Calculated properties

HfPtCu2 (space group P4/mmm) by DFT (r2SCAN) → density of states within about 0.2 eV of the Fermi energy 0.846 states/eV per atom, mean Fermi velocity ⟨v_F⟩ 3.443 10⁵ m/s